When a C atom (in C2H4O; bonded to H, O and C, and to C of the surface) of reacted MeCHO (turned into C3H7O (with CH3 from the slab, on Si)) on amorphous SiO2 with 4.1 Si-CH3 per nm² (coverage 0.69 per nm²) is calculated with PBEsol ΔSCF on r2SCAN+rVV10 geometries (remark: not checked against measurements; one small patch, and a learned potential made the glass; other products may be lower), the core-level C 1s binding-energy shift (relative to C bonded to H, O and C in gaseous MeCHO) is -2.79 eV. We ran PBEsol ΔSCF on r2SCAN+rVV10 geometries on a C atom (bonded to 3 H and S) of intact adsorbed MeSH on Ru(0001) with a quarter monolayer of atomic oxygen adsorbed at hcp hollows in a (2×2) arrangement (coverage 0.99 per nm²) (remark: not checked against measurements) and found that its core-level C 1s binding-energy shift (relative to C bonded to 3 H and S in gaseous MeSH, after adding the adsorbate-free surface's work function) is -1.55 eV.